DFT results

| crystal | system | theory | remark | result |
|---|---|---|---|---|
| reaction cyclo[CCHCHCHCH]* → CHCHCHCHC* on N/Ti-terminated TiN(100) | - | harmonic transition-state theory on optB88-vdW//rev-vdW-DF2 | the same calculation in rev-vdW-DF2 missed its lab check on barriers | log10(k_1/s⁻¹), forward step, T = 200 °C -7.0; log10(k_1/s⁻¹), forward step, T = 300 °C -3.6; log10(k_1/s⁻¹), forward step, T = 400 °C -1.2; log10 k_r (s⁻¹) for the reverse reaction at 300 °C 9.7 |
| β-gallium(III) oxide | substitutional N on the O site, on O bonded to 3 Ga at 1.87 Å on average, magnetization 1 μB per cell at charge 0 and 0 μB per cell at charge -1, not the lowest-energy form at charge -1 | r²SCAN | such barriers missed their lab check, and real ones can be far lower | classical activation energy for electron capture at charge 0, from the CC diagram 0.01 eV; Marcus-theory energy barrier to electron capture, initial charge 0 0.01 eV |